Relaxed structures from a DFT study of the reaction O-SiH3* + AcOH → O-SiH2(OAc)* + H2 (co-reactant's ligand exchange; following O-H* + SiH3(NiPr2) → O-SiH3* + HNiPr2; the grafted Si is bonded to one O of the surface) on α-cristobalite SiO2(101) with 4.9 single silanols per nm²

They can include metastable forms, forms that only their symmetry keeps from distorting, and reference structures, such as a clean host or a free molecule. Many lattices were held, and may come from another functional. Learned potentials proposed many of the starting structures, and made any amorphous part.

A slab (2 C, 22 H, 66 O and 33 Si atoms), relaxed in r2SCAN+rVV10 with the first 40 atoms held:
123
Lattice="12.8567 0 0 -2.0524 12.6918 0 0 0 27.5" pbc="T T F"
H 7.08 2.814 6
H 3.353 5.987 6
H -0.375 9.16 6
H 8.755 12.333 6
H 1.73 0.184 6.474
H 10.859 3.357 6.474
H 7.132 6.53 6.474
H 3.405 9.703 6.474
O 5.86 1.102 7.332
O 2.133 4.275 7.332
O 11.262 7.448 7.332
O 7.535 10.621 7.332
Si 6.589 2.542 7.355
Si 2.862 5.715 7.355
Si -0.866 8.888 7.355
Si 8.264 12.061 7.355
Si 2.254 0.294 7.843
O 9.266 0.518 7.774
Si 11.383 3.467 7.843
O 5.539 3.691 7.774
Si 7.656 6.64 7.843
O 1.812 6.864 7.774
Si 3.929 9.813 7.843
O 10.942 10.037 7.774
O 0 2.816 7.898
O 9.129 5.989 7.898
O 5.402 9.162 7.898
O 1.675 12.335 7.898
Si 5.232 0.017 8.345
O 2.383 1.84 8.29
Si 1.505 3.19 8.345
O 11.512 5.013 8.29
Si 10.634 6.363 8.345
O 7.785 8.186 8.29
Si 6.907 9.536 8.345
O 4.058 11.358 8.29
O 7.806 2.577 8.414
O 4.078 5.75 8.414
O 0.351 8.923 8.414
O 9.48 12.096 8.414
Si 10.776 11.238 8.85
Si 9.11 1.721 8.851
O 10.409 2.679 8.866
Si 5.378 4.893 8.857
O 6.681 5.848 8.866
Si 1.649 8.065 8.854
O 2.954 9.02 8.867
O -0.773 12.188 8.868
O 5.23 0.631 9.843
O 1.53 3.849 9.811
O 10.667 7.005 9.823
O 6.932 10.174 9.825
O 10.53 10.662 10.338
O 8.949 1.144 10.352
O 5.199 4.325 10.362
O 1.447 7.49 10.351
O 0.135 2.133 11.224
O 9.193 5.346 11.228
O 5.481 8.502 11.237
Si 4.602 0.404 11.316
Si 0.872 3.577 11.252
Si 9.992 6.755 11.26
Si 6.271 9.916 11.269
O 1.749 11.685 11.315
O -0.183 4.756 11.589
O 8.977 7.963 11.593
O 5.248 11.119 11.611
O 3.607 1.622 11.68
Si 9.444 1.371 11.879
Si 5.673 4.535 11.899
Si 1.924 7.675 11.888
Si 11.052 10.838 11.858
O -0.342 10.174 12.001
O 10.914 0.768 12.144
O 3.404 7.07 12.106
O 9.542 2.939 12.25
O 7.145 3.92 12.155
O 5.793 6.101 12.282
O 2.032 9.235 12.302
O -1.642 12.395 12.259
O 5.797 0.397 12.409
Si 12.474 1.106 12.377
O 2.04 3.638 12.36
Si 8.694 4.305 12.372
O 11.146 6.756 12.395
Si 4.94 7.47 12.373
O 7.431 9.938 12.393
Si 1.171 10.602 12.37
Si -0.395 5.878 12.74
Si 5.091 12.263 12.744
O 8.387 0.593 12.822
Si 3.341 2.777 12.795
O 0.884 6.865 12.83
Si 8.748 9.072 12.753
O 10.02 10.069 12.842
O 4.633 3.759 12.863
O -0.123 1.794 13.831
O 8.921 4.986 13.839
O 5.102 8.173 13.835
O 1.288 11.252 13.839
H 0.796 1.778 14.148
O 2.93 2.168 14.231
H 9.833 4.95 14.169
O -0.75 5.151 14.156
H 6.006 8.235 14.175
O 8.405 8.339 14.166
O 5.015 11.571 14.225
H -0.364 4.28 14.314
H 8.739 7.443 14.292
H 4.606 10.699 14.292
H 3.614 1.659 14.74
H 6.452 3.519 15.294
O 4.901 0.901 15.409
Si 1.221 10.837 15.427
H 7.031 0.073 15.533
H 0.377 9.625 15.573
C 5.879 1.543 15.771
O 7.07 0.984 15.916
H 2.584 10.535 15.921
C 5.877 3.006 16.07
H 4.86 3.392 16.085
H 0.627 11.952 16.191
H 6.38 3.193 17.02

A slab (2 C, 22 H, 66 O and 33 Si atoms), relaxed in r2SCAN+rVV10 with the first 40 atoms held:
123
Lattice="12.8567 0 0 -2.0524 12.6918 0 0 0 27.5" pbc="T T F"
H 7.08 2.814 6
H 3.353 5.987 6
H -0.375 9.16 6
H 8.755 12.333 6
H 1.73 0.184 6.474
H 10.859 3.357 6.474
H 7.132 6.53 6.474
H 3.405 9.703 6.474
O 5.86 1.102 7.332
O 2.133 4.275 7.332
O 11.262 7.448 7.332
O 7.535 10.621 7.332
Si 6.589 2.542 7.355
Si 2.862 5.715 7.355
Si -0.866 8.888 7.355
Si 8.264 12.061 7.355
Si 2.254 0.294 7.843
O 9.266 0.518 7.774
Si 11.383 3.467 7.843
O 5.539 3.691 7.774
Si 7.656 6.64 7.843
O 1.812 6.864 7.774
Si 3.929 9.813 7.843
O 10.942 10.037 7.774
O 0 2.816 7.898
O 9.129 5.989 7.898
O 5.402 9.162 7.898
O 1.675 12.335 7.898
Si 5.232 0.017 8.345
O 2.383 1.84 8.29
Si 1.505 3.19 8.345
O 11.512 5.013 8.29
Si 10.634 6.363 8.345
O 7.785 8.186 8.29
Si 6.907 9.536 8.345
O 4.058 11.358 8.29
O 7.806 2.577 8.414
O 4.078 5.75 8.414
O 0.351 8.923 8.414
O 9.48 12.096 8.414
Si 10.774 11.238 8.849
Si 9.109 1.72 8.853
O 10.409 2.678 8.865
Si 5.379 4.893 8.855
O 6.681 5.849 8.865
Si 1.65 8.065 8.856
O 2.953 9.022 8.866
O -0.772 12.186 8.869
O 5.232 0.619 9.847
O 1.533 3.839 9.819
O 10.668 7.013 9.819
O 6.938 10.18 9.822
O 10.512 10.663 10.334
O 8.94 1.148 10.354
O 5.198 4.324 10.358
O 1.461 7.494 10.357
O 0.135 2.13 11.234
O 9.205 5.343 11.214
O 5.461 8.53 11.228
Si 4.608 0.41 11.321
Si 0.876 3.571 11.263
Si 9.993 6.757 11.256
Si 6.266 9.937 11.262
O 1.746 11.698 11.364
O -0.173 4.754 11.598
O 8.969 7.957 11.592
O 5.265 11.158 11.597
O 3.613 1.638 11.657
Si 9.431 1.373 11.883
Si 5.681 4.549 11.89
Si 1.93 7.683 11.898
Si 11.038 10.833 11.853
O -0.354 10.169 11.968
O 10.902 0.761 12.135
O 7.152 3.931 12.141
O 3.412 7.092 12.135
O 9.544 2.941 12.252
O 5.802 6.118 12.255
O 2.024 9.243 12.314
O -1.653 12.388 12.26
O 5.794 0.431 12.422
Si 12.46 1.098 12.376
O 2.039 3.627 12.382
Si 8.701 4.311 12.365
O 11.151 6.763 12.387
Si 4.955 7.488 12.371
O 7.423 9.941 12.392
Si 1.144 10.594 12.384
Si -0.394 5.884 12.741
Si 8.736 9.068 12.75
O 8.375 0.608 12.835
Si 3.361 2.783 12.781
O 0.887 6.869 12.832
O 10.013 10.059 12.839
Si 5.077 12.269 12.763
O 4.636 3.779 12.855
O -0.149 1.782 13.835
O 8.933 5.007 13.824
O 5.175 8.183 13.83
O 1.155 11.192 13.881
H 0.765 1.759 14.159
O 2.992 2.134 14.219
H 9.84 4.957 14.161
O -0.756 5.169 14.16
H 6.079 8.148 14.176
O 8.382 8.334 14.159
O 4.882 11.562 14.207
H -0.363 4.305 14.335
H 8.736 7.447 14.299
H 5.017 10.61 14.274
H 3.579 1.454 14.602
H 6.582 1.723 15.139
O 4.492 0.134 15.398
Si 1.797 11.26 15.372
H 2.831 10.232 15.547
C 6.104 1.722 16.123
H 5.36 2.523 16.118
C 5.432 0.41 16.352
H 0.713 11.189 16.364
H 6.843 1.9 16.899
O 3.583 12.33 17.253
H 2.724 10.086 18.523
H 2.355 9.465 18.704

A slab (2 C, 22 H, 66 O and 33 Si atoms), relaxed in r2SCAN+rVV10 with the first 40 atoms held:
123
Lattice="12.8567 0 0 -2.0524 12.6918 0 0 0 27.5" pbc="T T F"
H 7.08 2.814 6
H 3.353 5.987 6
H -0.375 9.16 6
H 8.755 12.333 6
H 1.73 0.184 6.474
H 10.859 3.357 6.474
H 7.132 6.53 6.474
H 3.405 9.703 6.474
O 5.86 1.102 7.332
O 2.133 4.275 7.332
O 11.262 7.448 7.332
O 7.535 10.621 7.332
Si 6.589 2.542 7.355
Si 2.862 5.715 7.355
Si -0.866 8.888 7.355
Si 8.264 12.061 7.355
Si 2.254 0.295 7.843
O 9.267 0.518 7.773
Si 11.383 3.467 7.843
O 5.539 3.691 7.773
Si 7.656 6.64 7.843
O 1.812 6.864 7.773
Si 3.929 9.813 7.843
O 10.941 10.037 7.773
O 0 2.816 7.898
O 9.129 5.989 7.898
O 5.402 9.162 7.898
O 1.675 12.335 7.898
Si 5.232 0.017 8.345
O 2.383 1.84 8.29
Si 1.505 3.19 8.345
O 11.512 5.013 8.29
Si 10.634 6.363 8.345
O 7.785 8.186 8.29
Si 6.907 9.536 8.345
O 4.058 11.358 8.29
O 7.806 2.577 8.414
O 4.078 5.75 8.414
O 0.351 8.923 8.414
O 9.481 12.096 8.414
Si 10.776 11.238 8.85
Si 9.11 1.721 8.85
O 10.408 2.68 8.865
Si 5.378 4.892 8.856
O 6.681 5.848 8.865
Si 1.65 8.065 8.853
O 2.954 9.02 8.867
O -0.773 12.188 8.868
O 5.232 0.633 9.842
O 1.53 3.849 9.811
O 10.667 7.004 9.823
O 6.93 10.175 9.825
O 1.447 7.489 10.349
O 10.533 10.66 10.337
O 8.95 1.145 10.351
O 5.197 4.324 10.36
O 0.144 2.127 11.223
O 9.2 5.339 11.227
O 5.488 8.496 11.236
Si 4.605 0.4 11.315
Si 0.877 3.572 11.253
Si 9.996 6.75 11.262
Si 6.273 9.912 11.27
O 1.754 11.68 11.309
O -0.18 4.748 11.593
O 8.978 7.954 11.6
O 5.248 11.112 11.619
O 3.608 1.616 11.682
Si 9.448 1.369 11.878
Si 5.675 4.531 11.896
Si 1.927 7.672 11.886
Si 11.055 10.833 11.859
O -0.338 10.171 12.001
O 10.919 0.765 12.138
O 7.148 3.915 12.147
O 3.406 7.067 12.1
O 9.545 2.935 12.254
O 5.794 6.096 12.283
O 2.036 9.231 12.299
O -1.639 12.389 12.261
O 5.8 0.393 12.409
Si 12.478 1.101 12.376
O 2.046 3.635 12.36
Si 8.696 4.301 12.371
O 11.151 6.752 12.394
Si 4.943 7.466 12.371
O 7.436 9.935 12.392
Si 1.175 10.6 12.367
Si -0.391 5.873 12.742
Si 5.094 12.261 12.747
O 8.393 0.588 12.819
Si 3.345 2.772 12.796
O 0.888 6.861 12.828
Si 8.75 9.068 12.756
O 10.024 10.062 12.841
O 4.639 3.752 12.862
O -0.119 1.79 13.829
O 8.916 4.985 13.838
O 5.098 8.169 13.833
O 1.301 11.253 13.832
H 0.799 1.773 14.148
O 2.936 2.168 14.235
H 9.824 4.944 14.175
O -0.744 5.15 14.16
H 6.001 8.243 14.173
O 8.407 8.341 14.171
O 5.025 11.584 14.235
H -0.365 4.276 14.315
H 8.732 7.441 14.296
H 4.584 10.73 14.32
H 3.627 1.674 14.749
H 6.551 3.573 15.304
O 4.935 0.945 15.416
Si 1.17 10.894 15.43
H 7.07 0.132 15.518
H 0.296 9.705 15.589
C 5.915 1.602 15.744
O 7.115 1.054 15.872
C 5.906 3.067 16.027
H 4.895 3.461 15.962
H 2.511 10.583 15.978
H 0.576 12.048 16.132
H 6.328 3.253 17.017

A slab (2 C, 22 H, 66 O and 33 Si atoms), relaxed in r2SCAN+rVV10 with the first 40 atoms held:
123
Lattice="12.8567 0 0 -2.0524 12.6918 0 0 0 27.5" pbc="T T F"
H 7.08 2.814 6
H 3.353 5.987 6
H -0.375 9.16 6
H 8.755 12.333 6
H 1.73 0.184 6.474
H 10.859 3.357 6.474
H 7.132 6.53 6.474
H 3.405 9.703 6.474
O 5.86 1.102 7.332
O 2.133 4.275 7.332
O 11.262 7.448 7.332
O 7.535 10.621 7.332
Si 6.589 2.542 7.355
Si 2.862 5.715 7.355
Si -0.866 8.888 7.355
Si 8.264 12.061 7.355
Si 2.254 0.295 7.843
O 9.267 0.518 7.773
Si 11.383 3.467 7.843
O 5.539 3.691 7.773
Si 7.656 6.64 7.843
O 1.812 6.864 7.773
Si 3.929 9.813 7.843
O 10.941 10.037 7.773
O 0 2.816 7.898
O 9.129 5.989 7.898
O 5.402 9.162 7.898
O 1.675 12.335 7.898
Si 5.232 0.017 8.345
O 2.383 1.84 8.29
Si 1.505 3.19 8.345
O 11.512 5.013 8.29
Si 10.634 6.363 8.345
O 7.785 8.186 8.29
Si 6.907 9.536 8.345
O 4.058 11.358 8.29
O 7.806 2.577 8.414
O 4.078 5.75 8.414
O 0.351 8.923 8.414
O 9.481 12.096 8.414
Si 10.776 11.238 8.85
Si 9.11 1.721 8.85
O 10.409 2.68 8.865
Si 5.378 4.892 8.855
O 6.681 5.848 8.866
Si 1.65 8.064 8.853
O 2.953 9.02 8.867
O -0.772 12.188 8.868
O 5.231 0.635 9.841
O 1.528 3.852 9.81
O 10.671 7.007 9.822
O 6.924 10.171 9.828
O 1.449 7.484 10.348
O 10.534 10.665 10.34
O 8.953 1.145 10.352
O 5.197 4.316 10.357
O 0.162 2.12 11.228
O 9.211 5.333 11.218
Si 4.61 0.401 11.315
Si 0.884 3.571 11.254
Si 10 6.748 11.26
O 5.493 8.495 11.256
Si 6.276 9.911 11.279
O 1.773 11.673 11.313
O -0.178 4.74 11.6
O 8.979 7.947 11.6
O 5.252 11.111 11.634
O 3.604 1.608 11.686
Si 9.459 1.366 11.876
Si 5.686 4.52 11.89
Si 1.933 7.666 11.883
Si 11.061 10.83 11.859
O -0.33 10.168 11.994
O 10.931 0.761 12.131
O 7.16 3.906 12.131
O 3.411 7.056 12.097
O 9.559 2.932 12.255
O 5.802 6.085 12.275
O 2.044 9.225 12.293
O -1.629 12.383 12.276
O 5.809 0.407 12.404
Si 12.489 1.098 12.38
O 2.061 3.644 12.352
Si 8.706 4.296 12.362
O 11.156 6.75 12.393
Si 4.947 7.452 12.379
O 7.446 9.936 12.393
Si 1.184 10.592 12.365
Si -0.388 5.871 12.744
O 8.409 0.583 12.82
Si 3.351 2.772 12.795
O 0.893 6.858 12.828
Si 8.756 9.063 12.756
O 10.034 10.053 12.841
Si 5.099 12.271 12.752
O 4.655 3.738 12.859
O -0.117 1.789 13.833
O 8.92 4.987 13.827
O 1.311 11.236 13.835
O 5.097 8.124 13.854
H 0.799 1.774 14.158
O 2.932 2.18 14.235
H 9.83 4.952 14.163
O -0.744 5.154 14.164
H 6 8.224 14.186
O 8.415 8.335 14.171
O 5.014 11.615 14.249
H -0.367 4.28 14.321
H 8.73 7.43 14.285
H 4.495 10.81 14.352
H 3.626 1.727 14.781
H 6.691 3.661 15.322
H -0.349 10.094 15.392
Si 0.704 11.139 15.359
H 7.071 0.229 15.492
O 4.934 1.045 15.487
C 5.933 1.713 15.724
H 0.12 12.443 15.737
O 7.137 1.165 15.799
H 4.962 3.614 15.784
C 5.945 3.187 15.965
H 1.796 10.778 16.289
H 6.248 3.374 16.999

A slab (2 C, 22 H, 66 O and 33 Si atoms), relaxed in r2SCAN+rVV10 with the first 40 atoms held:
123
Lattice="12.8567 0 0 -2.0524 12.6918 0 0 0 27.5" pbc="T T F"
H 7.08 2.814 6
H 3.353 5.987 6
H -0.375 9.16 6
H 8.755 12.333 6
H 1.73 0.184 6.474
H 10.859 3.357 6.474
H 7.132 6.53 6.474
H 3.405 9.703 6.474
O 5.86 1.102 7.332
O 2.133 4.275 7.332
O 11.262 7.448 7.332
O 7.535 10.621 7.332
Si 6.589 2.542 7.355
Si 2.862 5.715 7.355
Si -0.866 8.888 7.355
Si 8.264 12.061 7.355
Si 2.254 0.295 7.843
O 9.267 0.518 7.773
Si 11.383 3.467 7.843
O 5.539 3.691 7.773
Si 7.656 6.64 7.843
O 1.812 6.864 7.773
Si 3.929 9.813 7.843
O 10.941 10.037 7.773
O 0 2.816 7.898
O 9.129 5.989 7.898
O 5.402 9.162 7.898
O 1.675 12.335 7.898
Si 5.232 0.017 8.345
O 2.383 1.84 8.29
Si 1.505 3.19 8.345
O 11.512 5.013 8.29
Si 10.634 6.363 8.345
O 7.785 8.186 8.29
Si 6.907 9.536 8.345
O 4.058 11.358 8.29
O 7.806 2.577 8.414
O 4.078 5.75 8.414
O 0.351 8.923 8.414
O 9.481 12.096 8.414
Si 10.775 11.237 8.849
Si 9.11 1.72 8.853
O 10.409 2.678 8.865
Si 5.378 4.893 8.857
O 6.682 5.848 8.865
Si 1.65 8.065 8.853
O 2.954 9.02 8.867
O -0.772 12.186 8.869
O 5.228 0.63 9.844
O 1.529 3.842 9.815
O 10.676 7.011 9.819
O 6.942 10.176 9.823
O 1.45 7.488 10.35
O 10.515 10.662 10.334
O 8.948 1.149 10.358
O 5.195 4.332 10.363
O 0.162 2.11 11.238
O 9.23 5.317 11.202
O 5.49 8.493 11.219
Si 4.612 0.393 11.321
Si 0.887 3.56 11.262
Si 10.006 6.738 11.254
Si 6.282 9.905 11.264
O 1.763 11.672 11.317
O -0.175 4.73 11.608
O 8.972 7.928 11.595
O 5.263 11.107 11.613
O 3.617 1.607 11.7
Si 9.448 1.362 11.886
Si 5.683 4.534 11.897
Si 1.93 7.672 11.886
Si 11.048 10.815 11.853
O -0.343 10.152 11.964
O 10.922 0.759 12.138
O 7.161 3.926 12.124
O 3.412 7.073 12.103
O 9.546 2.926 12.275
O 5.8 6.1 12.29
O 2.033 9.23 12.303
O -1.643 12.366 12.277
O 5.813 0.388 12.406
Si 12.482 1.085 12.384
O 2.061 3.632 12.364
Si 8.708 4.302 12.359
O 11.161 6.748 12.386
Si 4.95 7.47 12.363
O 7.439 9.915 12.392
Si 1.161 10.59 12.36
Si -0.385 5.868 12.743
Si 5.098 12.248 12.748
O 8.399 0.575 12.832
Si 3.361 2.772 12.808
O 0.896 6.852 12.827
Si 8.751 9.04 12.753
O 10.027 10.033 12.837
O 4.653 3.752 12.864
O -0.12 1.768 13.841
O 8.934 5.02 13.81
O 5.123 8.198 13.816
O 1.238 11.235 13.83
H 9.842 4.977 14.148
H 0.8 1.761 14.156
O 2.943 2.178 14.248
O -0.745 5.16 14.168
H 6.025 8.206 14.169
O 8.41 8.304 14.164
H 4.761 10.58 14.209
O 4.998 11.518 14.213
H -0.362 4.29 14.335
H 8.701 7.387 14.256
H 3.597 1.627 14.747
O 4.8 0.717 15.392
H -0.393 10.05 15.384
Si 0.653 11.103 15.356
H 4.777 12.402 15.668
H 0.053 12.39 15.767
C 5.581 0.976 16.297
H 1.752 10.729 16.274
O 6.731 0.338 16.432
H 4.484 2.621 17.089
C 5.337 2.001 17.356
H 6.228 2.61 17.509
H 5.131 1.486 18.299

A slab (2 C, 22 H, 66 O and 33 Si atoms), relaxed in r2SCAN+rVV10 with the first 40 atoms held:
123
Lattice="12.8567 0 0 -2.0524 12.6918 0 0 0 27.5" pbc="T T F"
H 7.08 2.814 6
H 3.353 5.987 6
H -0.375 9.16 6
H 8.755 12.333 6
H 1.73 0.184 6.474
H 10.859 3.357 6.474
H 7.132 6.53 6.474
H 3.405 9.703 6.474
O 5.86 1.102 7.332
O 2.133 4.275 7.332
O 11.262 7.448 7.332
O 7.535 10.621 7.332
Si 6.589 2.542 7.355
Si 2.862 5.715 7.355
Si -0.866 8.888 7.355
Si 8.264 12.061 7.355
Si 2.254 0.294 7.843
O 9.266 0.518 7.774
Si 11.383 3.467 7.843
O 5.539 3.691 7.774
Si 7.656 6.64 7.843
O 1.812 6.864 7.774
Si 3.929 9.813 7.843
O 10.942 10.037 7.774
O 0 2.816 7.898
O 9.129 5.989 7.898
O 5.402 9.162 7.898
O 1.675 12.335 7.898
Si 5.232 0.017 8.345
O 2.383 1.84 8.29
Si 1.505 3.19 8.345
O 11.512 5.013 8.29
Si 10.634 6.363 8.345
O 7.785 8.186 8.29
Si 6.907 9.536 8.345
O 4.058 11.358 8.29
O 7.806 2.577 8.414
O 4.078 5.75 8.414
O 0.351 8.923 8.414
O 9.48 12.096 8.414
Si 9.11 1.721 8.85
Si 10.777 11.238 8.85
O 10.409 2.68 8.865
Si 5.378 4.892 8.855
O 6.68 5.849 8.866
Si 1.65 8.065 8.853
O 2.954 9.02 8.868
O -0.772 12.188 8.869
O 5.235 0.638 9.84
O 1.534 3.852 9.811
O 10.668 7.007 9.823
O 6.917 10.171 9.83
O 8.954 1.141 10.349
O 1.447 7.485 10.347
O 10.54 10.66 10.339
O 5.198 4.309 10.353
O 0.152 2.131 11.224
O 9.198 5.349 11.229
Si 4.607 0.405 11.31
Si 0.884 3.577 11.255
Si 9.999 6.757 11.263
O 5.493 8.506 11.278
Si 6.278 9.922 11.288
O 1.765 11.679 11.304
O -0.171 4.752 11.598
O 8.988 7.965 11.605
O 5.26 11.125 11.647
O 3.602 1.613 11.678
Si 9.463 1.374 11.87
Si 5.686 4.519 11.885
Si 1.937 7.664 11.881
Si 11.069 10.837 11.858
O -0.324 10.174 12.001
O 10.931 0.762 12.131
O 7.158 3.9 12.132
O 3.412 7.048 12.088
O 9.567 2.942 12.235
O 5.807 6.084 12.259
O 2.052 9.226 12.289
O -1.622 12.394 12.255
O 5.8 0.406 12.405
Si 12.489 1.102 12.373
O 2.054 3.637 12.361
Si 8.702 4.298 12.363
O 11.156 6.753 12.395
Si 4.946 7.446 12.384
O 7.455 9.952 12.395
Si 1.193 10.593 12.357
Si -0.385 5.878 12.745
O 8.409 0.604 12.819
Si 3.352 2.771 12.794
O 0.894 6.867 12.829
Si 8.764 9.08 12.761
O 10.042 10.07 12.846
Si 5.101 12.29 12.758
O 4.652 3.743 12.856
O -0.114 1.784 13.83
O 8.912 4.969 13.837
O 1.33 11.242 13.827
O 5.074 8.087 13.871
H 0.802 1.765 14.153
O 2.952 2.169 14.236
H 9.818 4.927 14.18
O -0.737 5.161 14.165
H 5.967 8.246 14.203
O 8.426 8.359 14.179
H -0.341 4.297 14.335
H 8.75 7.459 14.308
O 5.037 11.673 14.272
H 4.326 11.056 14.481
H 3.661 1.711 14.756
H 6.576 3.74 15.263
H 7.189 0.323 15.448
O 5.021 1.047 15.415
Si 1.329 10.842 15.419
H 0.545 9.6 15.622
C 5.985 1.748 15.697
O 7.21 1.252 15.785
H 4.91 3.582 15.892
H 2.725 10.597 15.859
C 5.93 3.215 15.972
H 0.741 11.95 16.195
H 6.329 3.41 16.97

A slab (18 H, 64 O and 33 Si atoms), relaxed in r2SCAN+rVV10 with the first 40 atoms held:
115
Lattice="12.8567 0 0 -2.0524 12.6918 0 0 0 27.5" pbc="T T F"
H 7.08 2.814 6
H 3.353 5.987 6
H -0.375 9.16 6
H 8.755 12.333 6
H 1.73 0.184 6.474
H 10.859 3.357 6.474
H 7.132 6.53 6.474
H 3.405 9.703 6.474
O 5.86 1.102 7.332
O 2.133 4.275 7.332
O 11.262 7.448 7.332
O 7.535 10.621 7.332
Si 6.589 2.542 7.355
Si 2.862 5.715 7.355
Si -0.866 8.888 7.355
Si 8.264 12.061 7.355
Si 2.254 0.294 7.843
O 9.266 0.518 7.774
Si 11.383 3.467 7.843
O 5.539 3.691 7.774
Si 7.656 6.64 7.843
O 1.812 6.864 7.774
Si 3.929 9.813 7.843
O 10.942 10.037 7.774
O 0 2.816 7.898
O 9.129 5.989 7.898
O 5.402 9.162 7.898
O 1.675 12.335 7.898
Si 5.232 0.017 8.345
O 2.383 1.84 8.29
Si 1.505 3.19 8.345
O 11.512 5.013 8.29
Si 10.634 6.363 8.345
O 7.785 8.186 8.29
Si 6.907 9.536 8.345
O 4.058 11.358 8.29
O 7.806 2.577 8.414
O 4.078 5.75 8.414
O 0.351 8.923 8.414
O 9.48 12.096 8.414
Si 10.775 11.238 8.85
Si 9.107 1.719 8.854
O 10.409 2.676 8.865
Si 5.379 4.894 8.853
O 6.682 5.849 8.865
Si 1.651 8.066 8.854
O 2.954 9.021 8.867
O -0.773 12.188 8.869
O 5.243 0.629 9.843
O 1.532 3.823 9.828
O 10.669 7.01 9.821
O 6.936 10.182 9.82
O 10.526 10.659 10.336
O 8.924 1.147 10.353
O 5.194 4.327 10.355
O 1.459 7.495 10.355
O 0.111 2.121 11.239
O 9.224 5.32 11.213
O 5.469 8.516 11.217
Si 4.603 0.395 11.306
Si 0.869 3.553 11.27
Si 9.997 6.744 11.257
Si 6.263 9.929 11.259
O 1.74 11.682 11.298
O -0.166 4.747 11.61
O 8.965 7.936 11.597
O 5.25 11.136 11.599
O 3.606 1.62 11.653
Si 9.408 1.353 11.887
Si 5.683 4.547 11.885
Si 1.931 7.684 11.894
Si 11.041 10.827 11.86
O -0.348 10.176 11.998
O 10.88 0.735 12.123
O 7.153 3.93 12.128
O 3.412 7.089 12.127
O 9.531 2.918 12.269
O 5.8 6.113 12.264
O 2.03 9.244 12.307
O -1.665 12.384 12.27
O 5.767 0.398 12.43
Si 12.432 1.085 12.375
O 2.026 3.587 12.399
Si 8.702 4.298 12.366
O 11.157 6.758 12.386
Si 4.955 7.485 12.365
O 7.423 9.93 12.387
Si 1.164 10.606 12.364
Si -0.387 5.883 12.746
Si 8.733 9.055 12.747
O 8.354 0.58 12.832
Si 3.369 2.768 12.773
O 4.634 3.771 12.841
O 0.892 6.87 12.83
O 10.012 10.043 12.835
Si 5.055 12.241 12.774
O -0.197 1.767 13.839
O 8.928 5.007 13.819
O 5.164 8.194 13.82
O 1.25 11.266 13.827
H 0.701 1.707 14.193
O 3.027 2.122 14.227
H 9.832 4.957 14.165
O -0.747 5.178 14.171
H 6.068 8.168 14.169
O 8.381 8.326 14.161
H 4.922 10.556 14.24
O 4.86 11.519 14.209
H -0.357 4.314 14.35
H 8.717 7.431 14.291
H 3.688 1.57 14.659
Si 1.706 11.272 15.395
H 2.66 10.179 15.676
H 2.333 12.586 15.686
H 0.5 11.124 16.24

A slab (2 C, 20 H, 66 O and 33 Si atoms), relaxed in r2SCAN+rVV10 with the first 40 atoms held:
121
Lattice="12.8567 0 0 -2.0524 12.6918 0 0 0 27.5" pbc="T T F"
H 7.08 2.814 6
H 3.353 5.987 6
H -0.375 9.16 6
H 8.755 12.333 6
H 1.73 0.184 6.474
H 10.859 3.357 6.474
H 7.132 6.53 6.474
H 3.405 9.703 6.474
O 5.86 1.102 7.332
O 2.133 4.275 7.332
O 11.262 7.448 7.332
O 7.535 10.621 7.332
Si 6.589 2.542 7.355
Si 2.862 5.715 7.355
Si -0.866 8.888 7.355
Si 8.264 12.061 7.355
Si 2.254 0.295 7.843
O 9.267 0.518 7.773
Si 11.383 3.467 7.843
O 5.539 3.691 7.773
Si 7.656 6.64 7.843
O 1.812 6.864 7.773
Si 3.929 9.813 7.843
O 10.941 10.037 7.773
O 0 2.816 7.898
O 9.129 5.989 7.898
O 5.402 9.162 7.898
O 1.675 12.335 7.898
Si 5.232 0.017 8.345
O 2.383 1.84 8.29
Si 1.505 3.19 8.345
O 11.512 5.013 8.29
Si 10.634 6.363 8.345
O 7.785 8.186 8.29
Si 6.907 9.536 8.345
O 4.058 11.358 8.29
O 7.806 2.577 8.414
O 4.078 5.75 8.414
O 0.351 8.923 8.414
O 9.481 12.096 8.414
Si 9.101 1.719 8.851
O 10.409 2.669 8.867
Si 5.381 4.894 8.851
O 6.682 5.851 8.863
Si 1.65 8.064 8.854
O 2.954 9.02 8.867
Si 10.777 11.24 8.85
O -0.772 12.188 8.869
O 5.239 0.643 9.837
O 1.549 3.799 9.838
O 10.679 7.003 9.824
O 6.952 10.176 9.823
O 8.856 1.15 10.341
O 10.545 10.678 10.35
O 5.206 4.329 10.351
O 1.451 7.487 10.352
O 0.103 2.107 11.244
O 9.276 5.272 11.208
O 5.488 8.486 11.194
Si 4.614 0.39 11.304
Si 0.902 3.519 11.288
Si 10.028 6.705 11.263
Si 6.28 9.899 11.257
O 1.762 11.664 11.258
O -0.126 4.726 11.613
O 8.982 7.884 11.614
O 5.26 11.092 11.611
O 3.604 1.588 11.69
Si 9.384 1.311 11.862
Si 5.699 4.539 11.881
Si 1.937 7.666 11.887
Si 11.043 10.84 11.878
O 10.856 0.666 11.982
O -0.338 10.21 12.044
O 7.173 3.924 12.112
O 3.422 7.074 12.101
O 9.532 2.866 12.286
O 5.822 6.105 12.271
Si 4.963 7.467 12.347
O 2.032 9.228 12.297
Si 1.197 10.605 12.338
O -1.701 12.385 12.348
O 5.792 0.372 12.407
Si 12.369 1.083 12.356
O 2.045 3.527 12.428
Si 8.725 4.262 12.361
O 11.188 6.73 12.39
O 7.439 9.881 12.389
Si 8.754 9.014 12.749
O 8.371 0.522 12.842
Si 3.411 2.738 12.828
O 4.648 3.777 12.828
Si -0.357 5.851 12.754
O 0.911 6.855 12.841
O 10.024 10.019 12.84
Si 5.054 12.203 12.778
O 12.472 1.812 13.804
O 8.955 4.985 13.809
O 5.154 8.199 13.797
O 1.366 11.295 13.789
H 9.86 4.933 14.153
O -0.71 5.126 14.17
H 6.045 8.147 14.171
O 8.444 8.302 14.183
H 4.923 10.502 14.205
O 4.83 11.464 14.206
O 3.342 2.151 14.323
H -0.378 4.225 14.286
H 8.71 7.377 14.269
H 0.156 1.344 14.475
H 2.678 1.499 14.587
O 1.327 0.376 15.318
H 10.252 10.645 15.409
Si 1.522 11.232 15.394
H 2.187 10.002 15.847
C -0.994 11.959 15.765
H 9.757 12.286 15.91
H 2.113 12.47 15.912
O -0.054 11.052 16.003
C 10.482 11.49 16.066
H 10.432 11.119 17.092
